Computed values

Task: estimate the DFT-PBEsol result for a 4-atom Cu cluster on bare Ge(100), with buckled dimers (p(2×2)) (lowest form found, unreacted with the surface) (remark: the same calculation in r2SCAN+rVV10 missed its lab check; may include a change of the surface itself; an atom lies within the surface).
Answer: energy per atom relative to the bulk metal 0.73 eV, binding energy per atom against free atoms (positive if bound) 3.34 eV and energy to split into adsorbed clusters of 2 and 2 atoms -0.78 eV

Task: estimate the ωB97M-V/SMD//B3LYP-D4 result for the aqueous oxidation of the Si-H bond of Si(BH3⁻)(SiH3)(OH)-H (a cluster model of silicon with boron) by peracetic acid (etchant conc. 1 M, single-step oxidation, 3 added explicit H₂O) (remark: this method missed its lab check; B3LYP-D4 and ωB97M-V disagree, so the saddle may be misplaced).
Answer: gas-phase electronic part of the Gibbs energy barrier at 25 °C -9.3 kJ/mol, continuum solvation part of the Gibbs energy barrier at 25 °C 57.7 kJ/mol, zero-point part of the Gibbs energy barrier at 25 °C 3.4 kJ/mol, thermal enthalpy part of the Gibbs energy barrier at 25 °C -0.2 kJ/mol and entropic (-TΔS) part of the Gibbs energy barrier at 25 °C 52.8 kJ/mol

Q: What does transition-state theory on r2SCAN+rVV10 give for the reaction MoCl5 → MoCl4* + Cl* at a full inhibitor layer of aniline (bound by aniline + OH* → C6H6N* + H2O; 4.2 per nm²), less one molecule per cell, on amorphous HfO2 with 6.7 OH per nm² (1.19 nm² cell, gas at 10 Pa) (remark: not checked against measurements; from a constrained structure, not a true saddle; in the adsorbed product the ligand only bridges to the surface; one patch of a glass that a learned potential made; the product can fall back, so it assumes a further step that takes 1 s; with estimated vibrations)?
A: The log10 of the net rate per site in s⁻¹, ignoring competing reactions (250 °C) is -5.2, the log10 of the net rate per site in s⁻¹, ignoring competing reactions (400 °C) is -5.3 and the log10 of the net rate per site in s⁻¹, ignoring competing reactions (550 °C) is -6.9.

Task: estimate the PBE0-D3(BJ)//ωB97X-D3(BJ) result for gaseous CH2=C=O (name: ketene) (remark: not checked against measurements; the ion is at best metastable).
Answer: anion vertical detachment energy 1.11 eV

Task: estimate the HSE06+rVV10 on r2SCAN+rVV10 geometries result for single Mo atom on free-standing monolayer 1H-WSe2 with a V_WSe3 vacancy complex (one W and three neighbouring Se, cut from the upper face) (remark: the same calculation in r2SCAN+rVV10 missed its lab check).
Answer: binding energy (at its deepest site, against the free atom, positive if bound) 6.76 eV, energy relative to the free atom (at the transition state for passing through) -5.43 eV, energy relative to an adatom on the pristine sheet (at its deepest site) -6.00 eV and energy relative to an adatom on the pristine sheet (at the transition state for passing through) -4.67 eV

Task: estimate the HISS result for As on Ga's site in wurtzite GaN in P63mc (net spin 0 μB at charge +2 and 1 μB at charge +1) (remark: one charge is never the lowest (negative U); such values missed their lab check).
Answer: vertical photoionization energy (electron release from charge +1) 2.47 eV and vertical emission energy if radiative (hole capture at charge +1) 1.59 eV

Task: estimate the RPBE//rev-vdW-DF2 result for the reaction Cu(hfac)2* → Cu(CF3C(O)CC(CF3)O)(hfac)* + H* on Al-terminated θ-CuAl2(001) precovered with 2.7 CH3 per nm² (1.83 nm² cell, hfac: hexafluoroacetylacetonate) (remark: the barrier may be too high, as the path starts above the reactants' lowest state; the surface itself rearranges).
Answer: energy of the transition state relative to the gas-phase reactant 0.18 eV and energy of the transition state less that on the clean surface, both relative to the gas 1.12 eV

Task: estimate the HSE06-D3(BJ)//r2SCAN+rVV10 result for the reaction O-H* + (O)2AlCl* → (O)3Al* + HCl (later ligand exchange; following O-H* + AlCl3 → O-AlCl2* + HCl and then O-H* + O-AlCl2* → (O)2AlCl* + HCl; the grafted Al is bonded to two O and one OH of the surface) on hydroxylated α-Al2O3(0001), with 15.3 bridging OH per nm² (1.37 nm² cell) (remark: not checked against measurements).
Answer: reaction energy (to the separated products) 2.08 eV

Q: What does ωB97M-V/SMD//B3LYP-D4 with 12 explicit outer waters plus a DLPNO-CCSD(T) correction found without them give for the aqueous equilibrium [Ge(C2O4)(OH)2(H2O)2] ⇌ [Ge(C2O4)(OH)3(H2O)]⁻ + H⁺ (ligand, in any protonation state: oxalate) (remark: the same calculation in ωB97M-V/SMD missed its lab check; the method's mean absolute error on like measurements is 1.9 log units)?
A: The pKa at 25 °C is 2.0.

Q: What does DFT-r2SCAN give for a Zn atom (bonded to 4 O; 3.77 Å from the defect) at interstitial H (charge -1; as H on metal; nearest metals Ga at 1.7 Å, Zn at 1.9 Å, Ga at 2.4 Å, Ga at 2.6 Å and Ga at 3.2 Å) in amorphous InGaZnO4 (cooled at 3 K/ps) (remark: such values missed their lab check; a learned potential made the glass; usually not the lowest form at this charge)?
A: The quadrupole coupling C_Q of ⁶⁷Zn is 15.2 MHz and the field-gradient asymmetry η is 0.89.

Q: What does DFT-r2SCAN give for an ordered alloy with Y on 1 of 8 Al sites in AlN in P63mc (wurtzite structure, neutral Al7YN8 cell of symmetry P3m1, in shear on (10-10) along [-12-10], other stresses relaxed)?
A: The strain normal to the plane (at 1.4% shear strain) is 0.0 %, the strain normal to the plane (at 3.5% shear strain) is 0.2 %, the strain normal to the plane (at 7% shear strain) is 0.6 %, the strain normal to the plane (at 10.5% shear strain) is 1.2 %, the strain normal to the plane (at 14% shear strain) is 1.8 % and the strain normal to the plane (at 17.5% shear strain) is 2.4 %.

Q: What does transition-state theory on optB88-vdW//r2SCAN+rVV10 give for the reaction benzotriazole → C6H5N3* (with its ring open) on bare Mo(110) (1.12 nm² cell, gas at 10 Pa) (remark: r2SCAN+rVV10 missed its lab check on sticking probabilities)?
A: The Arrhenius activation energy of the reaction from the adsorbed state (250 °C) is 0.07 eV, the log10 of the rate constant of the reaction from the adsorbed state in s⁻¹ (250 °C) is 12.6, the log10 of the reverse rate constant in s⁻¹ (250 °C) is 3.5 and the log10 of the reaction probability per collision (250 °C) is 0.0.

Task: estimate the r2SCAN+rVV10 result for a 5-atom Co cluster on α-cristobalite SiO2(101) with 4.9 F per nm² (lowest form found, unreacted with the surface) (remark: this method missed its lab check; rests on an intact structure that is metastable against reacting with the surface; the reference is hcp Co, though this method puts fcc lower).
Answer: energy per atom relative to the bulk metal 2.51 eV

Task: estimate the rev-vdW-DF2 result for the elementary step Al(CH3CH(CH2)CH3)2* + RhCl(CO)2* → Al(CH3CH(CH2)CH3)2Cl* + Rh(CO)2* on RhAl(110) with mixed Al/Rh termination (remark: this method puts whole depositions too far uphill; an adsorbate has partly split).
Answer: reaction energy (each species adsorbed separately) -0.69 eV

Q: What does r2SCAN+rVV10 give for Pt(MeCp)Me3 adsorbed on bare Rh(111) (coverage 1.01 × 10¹⁴ cm⁻², molecular state) (remark: this method missed its lab check; partly dissociated, with a bond stretched by over 18%)?
A: The adsorption energy (negative if bound) is -2.48 eV.

Task: estimate the ωB97M-V//ωB97X-D3(BJ) result for gaseous TiCl3(OSiH3) (name: trichloro(siloxo)titanium) (remark: not checked against measurements; unsure, as CCSD(T) disagrees).
Answer: anion vertical detachment energy 3.33 eV

Task: estimate the rev-vdW-DF2 result for subsurface interstitial O under the Si-terminated CoSi2(111) surface (2.0 O atoms/nm², most stable site up to 2.58 Å deep).
Answer: vibrational frequency of O in the fixed host (lowest of three modes) 195 cm⁻¹, vibrational frequency of O in the fixed host (middle of three modes) 630 cm⁻¹ and vibrational frequency of O in the fixed host (highest of three modes) 708 cm⁻¹

Q: What does DFT (LDA) give for wurtzite-type GaN with gadolinium substituted on 16.7% of the cation sites (film orientation (0001), -1% biaxial strain, single quasi-random Ga40Gd8N48 supercell, mono-domain) (remark: not checked against measurements)?
A: The elastic constant C11 is 296 GPa, the elastic constant C12 is 145 GPa, the elastic constant C13 is 122 GPa, the elastic constant C33 is 306 GPa and the elastic constant C44 is 69 GPa.

Task: estimate the transition-state theory on r2SCAN+rVV10 result for the reaction [C4H12NSi]H* + MoO2Cl2 → [C4H12NSi]MoO2Cl* + HCl at a full inhibitor layer of bis(dimethylamino)dimethylsilane (bound by SiMe2(NMe2)2 + 2 H* → SiC4H13N* + C2H7N; 2.0 per nm²) on amorphous WO3 with 4.1 × 10¹⁴ OH/cm² (model of W native oxide) (1.46 nm² periodic slab, gas held at 10 Pa) (remark: not checked against measurements; a product has no bond to the surface, and might desorb; one patch of a glass that a learned potential made; other bonds change too; the reference layer relaxed to a lower form; with estimated vibrations).
Answer: Arrhenius activation energy of desorption of the gaseous product (400 °C) 0.37 eV, log10 of the prefactor of desorption of the gaseous product in s⁻¹ (400 °C) 15.5 and log10 of the rate constant of desorption of the gaseous product in s⁻¹ (400 °C) 12.7

Q: What does a collision-limit estimate on CCSD(T)//PBE0-D3(BJ) give for the gas-phase reaction RhCp(chd) → RhCp + chd (chd: 1,3-cyclohexadiene) (remark: not checked against measurements)?
A: The log10 of an upper bound on the high-pressure rate constant in s⁻¹ (200 °C) is -19.5, the log10 of an upper bound on the high-pressure rate constant in s⁻¹ (300 °C) is -12.6 and the log10 of an upper bound on the high-pressure rate constant in s⁻¹ (400 °C) is -7.8.

Task: estimate the PBE0-D3(BJ)//ωB97X-D3(BJ) result for the gas-phase dissociative ionization e⁻ + Co(CO)(NO)(SMe2) → Co(CO)(NO)⁺ + Me2S + 2 e⁻ (remark: not checked against measurements).
Answer: thermochemical threshold energy at 0 K 8.71 eV

Task: estimate the PBEsol in Quantum ESPRESSO on r2SCAN+rVV10 geometries result for a wurtzite Al0.67Sc0.33N(0001) film sandwiched between N-terminated NbN(111) electrodes under short-circuit conditions (idealized single-domain stack with sharp interfaces, film of 8 cation planes with minority cations ordered in zigzag chains, its in-plane lattice imposed on NbN (NaCl prototype)) (remark: the same calculation in HSE06 missed its lab check; the electrode is strained by up to 5.0%; an electrode reconstructed).
Answer: electron barrier (interface that the polarization points away from) 1.40 eV, electron barrier (interface that the polarization points toward) 1.29 eV, hole barrier (interface that the polarization points away from) 1.46 eV and hole barrier (interface that the polarization points toward) 1.57 eV

Task: estimate the r2SCAN ΔSCF result for V(Si)-V(O) in hafnon (hafnium orthosilicate) (charge -2, atom: O with 2 Hf at 1.92 to 1.99 Å, 1.7 Å from the defect) (remark: such values missed their lab check).
Answer: core-level O 1s binding-energy shift (relative to the perfect crystal) -3.05 eV, initial-state part of the O 1s shift (relative to the perfect crystal) -2.48 eV and final-state (screening) part of the O 1s shift (relative to the perfect crystal) -0.57 eV

Q: What does r2SCAN+rVV10//rev-vdW-DF2 give for NH2 adsorbed on a (111) iridium surface already carrying 1.2 ethylcyclopentadienyl ligands per square nanometer (1.61 nm² surface supercell) (remark: the same calculation in rev-vdW-DF2 missed its lab check on clean surfaces; the clean surface's cell may differ in width)?
A: The change in adsorption energy from the clean surface (positive if weaker) is 0.23 eV.